Computed values

formula	symmetry	system	theory	remark	VBM depth below vacuum [eV]
Hf$_2$Ti$_2$SnS$_{10}$ (hafnium titanium tin sulfide)	-	nanosheet	r²SCAN+rVV10	-	6.62
CuVO$_3$ (copper vanadium oxide)	Cm	(0 1 0) surface, 6.3 Å film	r²SCAN	-	5.01
(0 1 0) HgAg$_2$SiS$_3$Se surface	Cm	7.9 Å film	GGA-PBEsol	-	6.06
(11$\bar{2}$0) In$_4$NP$_3$ surface	P3m1	6.0 Å film	GGA-PBEsol	-	5.27
BeZn2SSe2	Imm2	(100) surface, 3.8 Å film	r²SCAN	-	6.05
(1 0 0) ordered CdS$_{0.5}$Te$_{0.5}$ surface	Pmn2$_1$	6.5 Å film	GGA-PBEsol	-	5.56
(1 0 0) Sc$_2$Se$_2$Te surface	Immm	7.8 Å film	DFT-LDA	-	5.14
(11$\bar{2}$0) BiSF surface	P6$_3$mc	4.0 Å film	GGA-PBEsol	-	5.79
Sc5SbSe5	-	(100) film, about 12 Å thick (on the ordered crystal's own axes), with Bi for the outermost Sc	r²SCAN	-	4.08
(0 0 1) T-NbYO$_4$ surface	-	13.6 Å film	GGA-PBEsol	-	7.27
Bi$_2$Se$_2$Te	R3m	nanosheet, 1 layer	r²SCAN+D3(BJ)	doubtful	5.63
(0 1 0) CdAg$_2$SiS$_3$Se surface	Cm	7.8 Å film	GGA-PBEsol	-	6.01